Calculated properties

We ran DFT (r2SCAN) on L21 InZrAu2 and found that its electron-phonon resistivity at 300 K is 24.0 μΩ-cm.